Calculated properties

Within GFN1-xTB (tight binding), W3MoS4Se4 in Pm (+0.75% uniaxial strain along [010]) is found to have a harmonic average of the effective mass of holes over crystal directions of 0.748 m_0, an energy relative to the unstrained structure of 0.521 meV per atom and a uniaxial stress (tension positive) of 1.244 GPa.